Simulation summary

Crystal & Case & Functional & Remark & NQCC C_Q for ¹⁷O [MHz] & Electric field gradient asymmetry parameter \\
\hline
a-InGaZnO$_4$ cooled at a rate of 270 × 10¹² K/s & O atom (bonded to 1 In and 2 Zn; 2.09 Å from the defect) at an O vacancy holding two H (charge 0; as two H on metals; the missing O was bonded to 1 In, 1 Ga and 2 Zn; nearest metals Ga at 1.9 Å, Zn at 2.1 Å, Zn at 3.1 Å, In at 3.3 Å and In at 3.4 Å) & DFT-r2SCAN & such values missed their lab check; a learned potential made the glass; includes a lasting rearrangement of the glass & -4.75 & 0.48 \\